At the TASK level, PbB2Se4 (space group I422, tetragonal) shows a calculated lowest direct bandgap of 2.927 eV. At the DFT (PBEsol) level, Ta4AlB10 (space group P6/mmm) shows an E_f of -0.58 eV atom⁻¹. According to HSE06 hybrid DFT, Mg substituting for Ni in ilmenite NiTiO3 (space group R-3) (1 in 8) (remark: not the ground state) has a calculated largest eigenvalue gap in the neighborhood of the Fermi level of 3.999 eV, a calculated E_LUMO − E_HOMO of 3.999 eV, a total spin magnetic moment of the cell of 14 Bohr magnetons and a maximum spin magnetic moment on a single atom of 1.734 Bohr magnetons. At the HSE06 hybrid DFT level, a CoMnS3(010) slab (space group P21/m, monoclinic) (8.2 Å film) shows a net spin moment of 0.72 μB per atom. According to AM05, a neutral vacant Y site in YHfPt6 (space group P4/mmm, tetragonal) (32-atom cell) has a density of electronic states g(E) within roughly 0.4 eV on either side of the Fermi level of 0.648 states/eV per atom. According to HSE06 hybrid DFT, SrCaZnAs2 (space group Cmc21) has an a-axis lattice constant of 4.285 angstrom, a b of 16.66 angstrom, a lattice parameter c of 7.088 angstrom, a mass per unit volume of 4.500 g/cc, an average nearest-neighbour interatomic distance of 2.755 angstrom and a minimum nearest-neighbour distance of 2.544 angstrom. At the HSE06 hybrid DFT level, a LaNi2In(11-20) slab (space group P63/mmc, hexagonal) (11.0 Å film) (remark: doubtful: it includes the strain energy of another functional's geometry) shows a γ_surf of 1.19 J m-2. At the DFT (PBEsol) level, Ag substituting for Au in AuCu2 (space group P63/mmc) (8.33% Ag) shows a density of electronic states g(E) within roughly 0.4 eV on either side of the Fermi level of 0.325 states/eV per atom. At the DFT (PBEsol) level, TiCo2Al2 (space group I4mm, tetragonal) shows a lowest zone-centre optic mode frequency (negative when imaginary) of 157.7 cm-1. According to DFT (PBEsol), a CaMgSb(100) slab (space group I4/mmm, tetragonal) (6.6 Å film) has a vacuum work function of 3.63 eV. At the MACE-MPA-0 (machine-learned potential) level, a neutral Ir-on-Mn antisite in Hf3MnIr2 (space group P4/mmm) (24-atom cell, from the pure elements) shows a formation energy E_f of -1.14 eV. At the HSE06 hybrid DFT level, Ca2MnV2O8 (space group C2/m, monoclinic) shows a mass per unit volume of 3.978 g/cc, an average nearest-neighbour interatomic distance of 1.931 angstrom, an a-axis lattice constant of 11.10 angstrom, a b of 6.031 angstrom, a lattice parameter c of 4.868 angstrom and a β (conventional cell) of 110.7 deg.